{"formula": "La₂RuZn₄", "sg": "P4/nmm, tetragonal", "xc": "r²SCAN", "computed bandgap energy [eV]": 0.0}
{"formula": "BaY₃Si₂", "sg": "P-1, triclinic", "xc": "r²SCAN", "cell volume per atom [Å³/atom]": 32}
{"formula": "YVI₅", "sg": "P2/c, monoclinic", "xc": "r2SCAN+U+rVV10", "remark": "the magnetic order is undecided", "net magnetic moment μ [μB/atom]": 0.0}
{"formula": "Mn₇C", "sg": "P2/m, monoclinic", "xc": "r²SCAN", "cell volume per atom [Å³/atom]": 14}
{"formula": "CoIrBe₂", "sg": "Fm-3m, cubic", "case": "non-spin-polarized", "xc": "r²SCAN", "bulk modulus K [GPa]": 238}
{"formula": "Ni2Fe2O5", "sg": "C2/m", "xc": "r2SCAN+U", "maximum magnetic moment on an individual atom [μB]": 3.92, "magnetisation μ_0M [T]": 0.00, "magnetic energy difference ΔE = E_other − E_FM (lowest-energy other order) [meV per magnetic atom]": -164}
{"formula": "Ni₂Ga₂O₅", "sg": "P2₁/m, monoclinic", "xc": "r2SCAN+U", "net magnetic moment μ [μB/atom]": 0.0}
{"formula": "B₃AsO₆", "sg": "R3, rhombohedral", "xc": "r²SCAN", "modulus of rigidity (G) [GPa]": 27, "Young modulus [GPa]": 61}